First-principles data

According to r2SCAN+rVV10, a surface W atom (bonded to 10 W, and to Cl of the adsorbate; level with the adsorbate-free surface's top heavy atom; one of 6 alike) beside reacted InCl3 (split into In (on W) and 3 × Cl (on W)) on bare W(110) (coverage 0.88 per nm²) (remark: other products may be lower) has a minimum bond distance r_min(W–W) of 2.66 Å, a longest W–W bond length of 3.21 Å and a surface–adsorbate W–Cl bond length of 2.59 Å.